| Formula | Symmetry | Case | Theory | Result |
|---|---|---|---|---|
| NiAlSi | F-43m | - | r²SCAN | transparency bandwidth above the lowest plasmon energy 0.00 eV; energy width of the hyperbolic regime 0.00 eV; C* 23; CIE L* 54; a* 9; b* -21 |
| Zn3BeSi2O8 | C2 | - | r²SCAN | formation energy -2.38 eV atom⁻¹ |
| BaNiC2 | P4_1 | - | r2SCAN+rVV10 | K0 92 GPa |
| PdBi2 | Fm-3m | - | the RPA on formation and cohesion (on r2SCAN's orbitals) | formation energy E_f at the RPA level -0.26 eV atom⁻¹; cohesive energy in the random-phase approximation 3.14 eV atom⁻¹ |
| CsTaBr6 | R-3 | - | r2SCAN+rVV10 | elastic shear modulus 9 GPa; Young's modulus of elasticity 21 GPa |
| Tl2ICl | I-4m2 | carriers: electrons | HSE06 with spin-orbit coupling where it matters, at 300 K | electron density-of-states effective mass (HSE06) 0.72 m_0 |
| CdSnGeAsP | P1 | - | HSE06 | net spin moment 0.00 μ_B/atom |
| NaCuS | R3m | (11-20) surface | r2SCAN+rVV10 | surface energy per unit area 0.42 J/m2 |
| MgSc2TiN4 | P4/mmm | - | r²SCAN | crystal density 4.26 g/cm³; ΔE vs. competing phases 96 meV atom⁻¹; cohesive energy 5.98 eV atom⁻¹; DOS at the Fermi level 0.21 per eV per atom |
| Li3SnGe2 | Cmcm | - | rev-vdW-DF2 | V/N 18.8 Å³ per atom |
| TaMo3 | P4/nmm | (111) surface | r²SCAN | workfunction 4.37 eV |
| Cd3ZnSn4As8 | P-4 | - | rev-vdW-DF2 | formation energy -0.12 eV atom⁻¹ |
| LaPdAs | P6_3/mmc | - | GGA-PBEsol | elastic shear modulus 44 GPa; Young's modulus of elasticity 114 GPa |
| V3WN4 | P-6m2 | (20-21) surface | r²SCAN | surface energy per unit area 2.95 J/m2 |
| Ta3Mo4Re2Fe | P4/mmm | (111) surface | r²SCAN | surface energy per unit area 3.17 J/m2 |
| ZnGa2SiN4 | Pmn2_1 | - | r²SCAN | calculated lowest direct bandgap 3.24 eV |